DFT results

- cubic indium phosphide (InP) (space group No. 216), substitutional Mn on the In site at the (111) intrinsic stacking fault, charge state -1, relative to its bulk site on the lower-energy side of the polar fault: HSE06 on r2SCAN geometries (VASP) (remark: not checked against measurements; uncertain by about 0.005 eV from the potential step across the fault) site energy at 0.4 Å from the fault center toward the cation face (hexagonal stacking) 0.015 eV, segregation energy E_seg (negative if favourable) in locally hexagonal stacking, 3.0 Å from the fault centre on the anion-face side -0.003 eV
- cubic gold (Au) (space group No. 225), Sn replacing Au at the coherent twin interface with (111) twin plane, relative to the bulk site: r2SCAN (VASP) (remark: not checked against measurements) E_seg (hexagonal stacking, 0.0 Å from the fault midplane) -0.047 eV, site energy at 2.4 Å from the fault center (cubic stacking) -0.032 eV, site energy at 4.8 Å from the fault center (cubic stacking) -0.003 eV
- cubic gallium phosphide (GaP) (space group No. 216), O replacing P at the coherent twin interface with (111) twin plane, rotation-type twin, net charge +1, vs. the equivalent bulk site on whichever side of the polar fault is lower in energy: PBEsol on rescaled r2SCAN geometries (VASP) (remark: not checked against measurements; uncertain by about 0.005 eV from the potential step across the fault) site energy at 1.2 Å from the fault center toward the cation face (hexagonal stacking) -0.034 eV, relative defect energy ΔE at a cubic (k) site 2.0 Å from the fault mid-plane towards the anion-polar face 0.023 eV
- cubic rhodium metal (Rh) (space group No. 225), foreign Ag atom on the (111) crystal face, referenced to silver replacing a surface-layer rhodium atom in the middle of the terrace, one solute per 8.0 Å of step, on unreconstructed vicinal (332) with terraces of width 12.3 Å and close-packed B steps exposing triangular microfacets: RPBE on rescaled PBEsol geometries (remark: not checked against measurements) relative energy of the solute on a step-edge Rh lattice site -0.36 eV, relative energy of the solute on a first-layer Rh lattice site at the base of the step 0.74 eV, site energy E_site as an adatom attached to the step edge (bulk reference for the extra host Rh atom) -0.37 eV, E_site (solute adatom on the terrace, μ_Rh = E_bulk per atom) 0.00 eV
- cubic molybdenum (Mo) (space group No. 229), foreign Mg atom on the (110) crystal face, one Mg solute per 8.1 Å of ledge, unreconstructed vicinal (5 4 -1) face with ledges along [1-11] and terraces 11.5 Å across, energy zero taken as Mg embedded mid-terrace in the top layer, replacing one Mo: RPBE on rescaled PBEsol geometries (remark: not checked against measurements) relative energy of the solute on a step-edge Mo lattice site -0.19 eV, relative energy of the solute on a first-layer Mo lattice site at the base of the step 0.86 eV, site energy E_site as an adatom attached to the step edge (bulk reference for the extra host Mo atom) -0.36 eV, E_site (solute adatom on the terrace, μ_Mo = E_bulk per atom) 0.23 eV
- cubic boron arsenide (BAs) (space group No. 216), O replacing As at the coherent twin interface with (111) twin plane, rotation-type twin, net charge +1, vs. the equivalent bulk site on whichever side of the polar fault is lower in energy: r2SCAN (VASP) (remark: not checked against measurements; uncertain by about 0.005 eV from the potential step across the fault) site energy at 1.1 Å from the fault center toward the cation face (hexagonal stacking) -0.005 eV, relative defect energy ΔE at a cubic (k) site 1.7 Å from the fault mid-plane towards the anion-polar face 0.067 eV, site energy ΔE in a cubic stacking environment, 3.8 Å from the centre of the planar defect towards the cation-terminated face 0.056 eV, relative defect energy ΔE at a cubic (k) site 4.5 Å from the fault mid-plane towards the anion-polar face -0.002 eV, site energy ΔE in a cubic stacking environment, 6.6 Å from the centre of the planar defect towards the cation-terminated face 0.033 eV
- cubic carbon (C) (space group No. 227), Li interstitial at the (111) ISF, +1 charge state, referenced to its preferred site in the bulk: HSE06 on r2SCAN geometries (VASP) (remark: not checked against measurements) site energy at 1.0 Å from the fault center with 6 C neighbors -0.989 eV
- cubic aluminum nitride (AlN) (space group No. 216), Na interstitial at the (111) ISF, +1 charge state, referenced to its preferred bulk site on the energetically favored side of the polar fault: r2SCAN (VASP) (remark: not checked against measurements; uncertain by about 0.02 eV from the potential step across the fault) defect site energy at a distance of 11.0 Å from the central plane of the fault in the cation-face direction (coordination: 4 Al, 6 N) 0.003 eV, E_site (11.6 Å from the fault midplane toward the cation face, neighbors: 4 N) 0.091 eV, relative defect energy ΔE at a site neighbouring 4 N, 13.6 Å from the fault mid-plane on the anion-face side 0.605 eV